Simulation summary

crystal  space group  case  method  remark  substitution energy E_sub [eV]
PtNi2Cu5  Pbam, No. 55  silver at the platinum position (Ag_Pt), on 1 of 4 sublattice sites  LDA  doubtful: it includes the strain energy of another functional's geometry  0.8
CaF2-type nickel disilicide  -  rhodium at the nickel position (Rh_Ni), on 1 of 8 sublattice sites  optB88-vdW  doubtful: it includes the strain energy of another functional's geometry  -0.4
tantalum monoxide  Pm-3m, No. 221  antimony at the tantalum position (Sb_Ta), on 1 of 12 sublattice sites  PBEsol  -  3.9
Ca2Ru3O8  P1, No. 1  nitrogen at the oxygen position (N_O) (site 7 of 8), on 1 of 16 sublattice sites  r²SCAN+rVV10  doubtful: it includes the strain energy of another functional's geometry  2.7